Computed values

| crystal | symmetry | functional | volume [Å³/atom] |
|---|---|---|---|
| Sc4GaN5 | R-3m | r2SCAN+D3(BJ) | 10.8 |
| ZnNi$_2$V$_2$O$_8$ | Cmce | HSE | 10.9 |